When Sc3Cu2Zn in P-3m1 is calculated with r2SCAN, the bare Drude plasma energy is 4.44 eV, the smallest principal Drude plasma energy ħω_p is 4.21 eV, the lowest plasmon excitation energy is 13.16 eV, the plasmonic quality factor −ε1/ε2 at 633 nm is 0.09, the solar-weighted absorptance of an optically thick sample is 44 % and the daylight transmittance of a 10 nm film is 45 %.
When KAc2RuO5 in P4/mbm is calculated with r2SCAN, the Vzz at the K nucleus is -1.71 ×10²¹ V/m², the ηQ(K) is 0.00, the K NQCC (absolute value) is 2.49 MHz, the K NQR frequency ν_NQR (highest line) is 1.25 MHz, the Vzz at the Ac nucleus is 22.7 ×10²¹ V/m² and the ηQ(Ac) is 0.24.
We ran r2SCAN on NiAs-type PtPb and found that its real part of the dielectric constant at a wavelength of 633 nm is -13 and its imaginary part of the dielectric function at 633 nm is 16.
When Rh2Zn6Ga in C2/m is calculated with r2SCAN, the bare Drude plasma energy is 5.90 eV, the smallest principal Drude plasma energy ħω_p is 4.96 eV, the lowest plasmon excitation energy is 15.06 eV, the solar-weighted absorptance of an optically thick sample is 38 %, the daylight transmittance of a 10 nm film is 26 % and the spectral extent of optical hyperbolicity is 0.00 eV.
When Hf3Ag in Pm-3n is calculated with r2SCAN, the real part of the dielectric constant at a wavelength of 633 nm is -13 and the imaginary part of the dielectric function at 633 nm is 27.
We ran r2SCAN on La2YNi2 in P4/mbm and found that its lanthanum 5d density of states at the Fermi energy per eV per lanthanum atom is 1.17, its lanthanum 4f density of states at the Fermi energy per eV per lanthanum atom is 0.11, its yttrium 4d density of states at the Fermi energy per eV per yttrium atom is 1.01 and its nickel 3d density of states at the Fermi energy per eV per nickel atom is 0.30.
When PbSeCl in C2/m is calculated with r2SCAN+rVV10, the average Pb Bader charge is 1.15 e, the average Se Bader charge is -0.44 e and the average Cl Bader charge is -0.71 e.
When SrCu5As3 in Cmcm is calculated with r2SCAN, the enthalpy of formation is -0.34 eV atom⁻¹.
When Fe2Te3Se in Pm is calculated with r2SCAN, the Fe–Se nearest-neighbor distance is 2.60 Å and the Fe–Te nearest-neighbor distance is 2.64 Å.
When Lu2HfIr3 in P4/mmm is calculated with r2SCAN, the DOS(EF) (with SOC) is 0.37 per eV per atom and the E_coh with spin-orbit coupling is 6.61 eV atom⁻¹.
We ran r2SCAN on HfZr6Nb in Amm2 and found that its volume-specific absorption cross-section σ_abs/V of a small sphere in H₂O (400–700 nm) is 13 μm²/μm³ and its volume-specific absorption cross-section σ_abs/V of a small sphere in H₂O (700–1350 nm) is 3.5 μm²/μm³.
When CuInHfTe2Se in Cmcm is calculated with HSE06, the theoretical energy band gap is 0.47 eV.
When WCoNiRu in Pmmm is calculated with r2SCAN, the Ru NQCC (absolute value) is 23.4 MHz and the Ru NQR frequency ν_NQR (highest line) is 6.63 MHz.
We ran r2SCAN+rVV10 shifted to the HSE06 gap on C6H6N6O3 in P21/m and found that its refractive index n (λ → ∞) is 1.80, its high-frequency dielectric constant is 3.25, its refractive index at 589 nm is 1.88, its long-wavelength Δn is 0.530, its 589 nm birefringence is 0.651 and its νd is 12.
We ran r2SCAN on Ni2PdSi in Cmcm and found that its ρλ along the worst axis is 12.1 ×10⁻¹⁶ Ω m².
When CaCoZnP in P4/nmm is calculated with r2SCAN, the Vzz at the Ca nucleus is -1.84 ×10²¹ V/m², the ηQ(Ca) is 0.00, the Ca NQCC (absolute value) is 1.82 MHz, the Ca NQR frequency ν_NQR (highest line) is 0.390 MHz, the Vzz at the Co nucleus is -0.89 ×10²¹ V/m² and the ηQ(Co) is 0.00.
When Zr2CuAs in P21/m is calculated with r2SCAN, the theoretical energy band gap is 0.00 eV.
When MnGa2WO8 in Cmmm is calculated with r2SCAN+U, the effective mass of electrons is 0.75 m_e.
We ran r2SCAN+rVV10 on RbK2TaTe4 in I-42m and found that its Te 5s orbital occupancy per atom is 1.8, its occupied Te 5s band centre relative to the VBM is -9.99 eV, its Te 5p orbital occupancy per atom is 4.7 and its occupied Te 5p band centre relative to the VBM is -1.50 eV.
We ran r2SCAN on Sc6MgRh5 in Immm and found that its Sc 3d orbital occupancy per atom is 1.8, its mean energy of the filled scandium 3d states measured from the Fermi level is -2.32 eV, its Rh 4d orbital occupancy per atom is 8.4 and its mean energy of the filled rhodium 4d states measured from the Fermi level is -2.80 eV.
When Sc3Ni2Zn9 in Immm is calculated with r2SCAN, the smallest zinc–zinc separation d_min is 2.47 Å, the Ni–Zn nearest-neighbor distance is 2.49 Å, the Sc–Ni nearest-neighbor distance is 2.66 Å and the Sc–Zn nearest-neighbor distance is 2.91 Å.
When LaYAlGe in Amm2 is calculated with r2SCAN, the Ge NQCC (absolute value) is 13.7 MHz and the Ge NQR frequency ν_NQR (highest line) is 2.17 MHz.
We ran r2SCAN on MoCoGa in I4mm and found that its spectral position of the reflectivity minimum is 460 nm and its R_min at the reflectivity dip is 54 %.
When La2Pt4InAl3 in P-4m2 is calculated with r2SCAN, the theoretical fundamental gap including spin–orbit effects is 0.00 eV.